Simulation summary

## Sc<sub>2</sub>InGaSe<sub>6</sub> (P-3m1, No. 164)
PBE results
crystal density: 4.656 g/cm3
average nearest-neighbour interatomic distance: 2.671 Å
lattice parameter a: 4.344 Å
cell parameter along the c axis: 16.33 Å
mean first-shell distance ⟨R⟩ for the Se site: 2.733 Å

## MgPbO<sub>2</sub> (P4mm, No. 99)
rev-vdW-DF2 results
crystal density: 6.249 g/cm3
average nearest-neighbour interatomic distance: 2.104 Å
lattice parameter a: 3.993 Å
mean Mg-site bond distance (CN = 4): 2.024 Å

## WVO<sub>4</sub> (P2/c, No. 13)
PBE results
crystal density: 7.510 g/cm3
average nearest-neighbour interatomic distance: 1.945 Å
lattice parameter a: 4.614 Å
unit-cell edge length b: 5.670 Å
cell parameter along the c axis: 5.051 Å
lattice angle β of the conventional cell: 90.44 °

## Ca<sub>2</sub>Sc<sub>2</sub>CAs<sub>2</sub> (P-6m2, No. 187)
PBEsol results
crystal density: 3.473 g/cm3
average nearest-neighbour interatomic distance: 2.569 Å
lattice parameter a: 3.960 Å
cell parameter along the c axis: 11.69 Å
mean Ca-site bond distance (CN = 4): 2.780 Å

## FeSi-type cobalt monosilicide
PBE results
crystal density: 6.665 g/cm3
average nearest-neighbour interatomic distance: 2.315 Å
lattice parameter a: 4.426 Å
mean Co-site bond distance (CN = 7): 2.372 Å
measured: density 6.65 g/cm³ (cubic), a = 4.444 Å (B20)

## Hf<sub>2</sub>SiGeO<sub>8</sub> (I-4, No. 82)
PBEsol results
crystal density: 8.184 g/cm3
average nearest-neighbour interatomic distance: 1.786 Å
lattice parameter a: 4.779 Å
cell parameter along the c axis: 10.41 Å
mean Hf-site bond distance (CN = 8): 2.178 Å

## BiVSe<sub>4</sub> (P-6m2, No. 187)
PBE+D3(BJ) results
crystal density: 6.936 g/cm3
average nearest-neighbour interatomic distance: 2.711 Å
lattice parameter a: 3.509 Å
cell parameter along the c axis: 12.93 Å
mean Se-site bond distance (CN = 3): 2.711 Å

## AgFeAsCl (R3m, No. 160)
PBEsol results
remark: not the ground state
crystal density: 6.787 g/cm3
average nearest-neighbour interatomic distance: 2.389 Å
lattice parameter a: 3.162 Å
cell parameter along the c axis: 23.24 Å
mean Fe-site bond distance (CN = 6): 2.385 Å